zero-bias MIM junction of FE HfO2(001) (Pca2_1) with W(110) on both sides, 8 cation planes thick, bcc W strained to fit the film, abrupt single-domain model, polarization counted from cubic fluorite, with 1 O added for each outermost cation at its top interface, polarized away from the top interface, at the interface that the polarization points toward | r2SCAN+rVV10 (remark: not checked against measurements) | N_contacts/A for O(film)–W(electrode): 8.9 per nm² | minimum distance between O in the film and W in the electrode: 2.02 Å | average O(film)–W(electrode) contact distance: 2.10 Å | N_contacts/A for Hf(film)–W(electrode): 29.3 per nm² | minimum distance between Hf in the film and W in the electrode: 2.82 Å | average Hf(film)–W(electrode) contact distance: 3.24 Å
a shorted capacitor of wurtzite Zn0.67Mg0.33O (0001) between W-ended WN(0001) electrodes, 8 cation planes thick, ordered alloy with zigzag chains of the rarer cation, NiAs-type WN strained to fit the film, single domain, at the interface that the polarization points toward | r2SCAN+rVV10 (remark: not checked against measurements; an interface reacted; the film reconstructed here) | N_contacts/A for O(film)–W(electrode): 11.0 per nm² | minimum distance between O in the film and W in the electrode: 2.09 Å | average O(film)–W(electrode) contact distance: 2.12 Å | N_contacts/A for Zn(film)–W(electrode): 22.0 per nm² | minimum distance between Zn in the film and W in the electrode: 2.62 Å | average Zn(film)–W(electrode) contact distance: 2.87 Å